Simulation summary

With DFT-r2SCAN, we obtain for a Zn atom (with a share of the trapped electrons; neighbours O at 2.01, 2.02, 2.20 and 2.35 Å; nearest metal Zn at 2.38 Å; 4.31 Å from the defect) at interstitial H (charge -1; as a hydroxyl; nearest metals Zn at 2.5 Å, Ga at 2.7 Å, Zn at 2.7 Å, In at 2.8 Å and Zn at 2.8 Å) in amorphous InGaZnO4 (remark: not checked against measurements; a learned potential made the glass; metals trap two of the electrons, and in HSE06 such forms are almost never as stable as charge +1; includes a lasting rearrangement of the glass; without the cell's charged background, about 0.2 eV higher per unit of positive charge; with the core hole its sign may differ) an initial-state Zn 1s core-level binding energy shift relative to the Zn average in the defect-free film of 0.66 eV and an initial-state Zn 1s core-level binding energy shift relative to the same atom in the defect-free structure of 0.72 eV.